DFT results

Within HSE06, AlVO3 in R-3 is found to have a K_HSE06 of 243.4 GPa, a modulus of rigidity from HSE06 of 117 GPa and an elastic modulus E at the HSE06 level of 303 GPa.
yttrium indium telluride (YInTe2) in R-3m was studied in HSE06, where its K_HSE06 equals 31 GPa, its modulus of rigidity from HSE06 equals 20 GPa and its elastic modulus E at the HSE06 level equals 49 GPa.